Simulation summary

Calculations on the monoclinic Ag4Zn(110) surface (#12) (10.2 Å thin film) with HSEsol yield a computed electronic band gap of 0.00 eV. Calculations on monoclinic InGa3Al8As12 (#8) with DD-r2SCANH yield a computed electronic band gap of 2.21 eV. Calculations on the (110) surface of BaCuBi (I41md) (8.3 Å film) with LDA yield a computed electronic band gap of 0.38 eV. Calculations on the rhombohedral ordered Cd0.75Hg0.25S0.5Se0.5(11-20) surface (#160) (10.5 Å thin film) with HSE12 yield a computed electronic band gap of 2.21 eV. With HSE06, we obtain for tetragonal SrMg6AlIn (#99) a computed electronic band gap of 0.00 eV. Calculations on the CsCl-type SmTl(110) surface (5.5 Å thin film) with PBEsol+SOC yield a computed electronic band gap of 0.00 eV. Calculations on the tetragonal ZrPd3(100) surface (#139) (4.0 Å thin film) with PBEsol yield a computed electronic band gap of 0.00 eV. With r2SCAN, we obtain for monoclinic HfTa2WC4 (#8) a computed electronic band gap of 0.00 eV. Calculations on the hexagonal RhCo3(0001) surface (#194) (6.1 Å thin film) with HSE06 yield a computed electronic band gap of 0.00 eV. With HSE06, we obtain for the (101) surface of AgSn4 (P4/nbm) (6.6 Å film) a computed electronic band gap of 0.00 eV. Calculations on a (10-11)-oriented film of MgPd6Ga8 (thickness t ≈ 12 Å (ordered-cell indices), In substitution at the outermost Ga sites) with HSEsol yield a computed electronic band gap of 0.00 eV. Calculations on the cubic ScPtAgIn(110) surface (#216) (11.6 Å thin film) with r2SCAN yield a computed electronic band gap of 0.00 eV.